* CaTaNO2 (P4mm): DFT (PBEsol) (remark: doubtful) orientationally averaged effective hole mass (harmonic average) 0.567 m_0
* scandium tantalum oxide (ScTaO₄) (I4̄m2): vdW-DF-cx orientationally averaged effective hole mass (harmonic average) 1.960 m_0
* InGaSeTe (P3m1): r²SCAN+D4+SOC orientationally averaged effective hole mass (harmonic average) 0.420 m_0
* gallium vanadium oxide (GaVO₄) (Cmcm): r²SCAN+D3(BJ)-ATM orientationally averaged effective hole mass (harmonic average) 1.772 m_0, highest zone-center phonon frequency of the computed cell 964.8 1/cm
* gold cadmium aluminum sulfide (AuCd₂AlS₄) (I4̄2m): DFT (PBEsol) orientationally averaged effective hole mass (harmonic average) 0.431 m_0
* barium magnesium oxide (Ba₂MgO₃) (Immm): PBEsol+D3(BJ) (remark: doubtful) orientationally averaged effective hole mass (harmonic average) 1.387 m_0
* sodium lithium sulfide (Na₇LiS₄) (Pm): r²SCAN+D3(BJ)-ATM orientationally averaged effective hole mass (harmonic average) 0.887 m_0, ΔE_mix vs. Pnma Li₂S and Pnma Na₂S -1.530 meV atom⁻¹
* potassium gold oxide (KAuO) (I4/mmm): r2SCAN meta-GGA orientationally averaged effective hole mass (harmonic average) 3.675 m_0